Calculated properties

NiSn₂F₆ (space group P3̄, No. 147) | SevenNet-0 (machine-learned potential) (remark: doubtful: it relaxed to a cell whose proportions differ from the given one's by over 8%) | VRH shear modulus G 16.48 GPa | VRH Young's modulus 42.18 GPa | c11 72.28 GPa | c12 28.35 GPa | c13 15.46 GPa | c33 40.39 GPa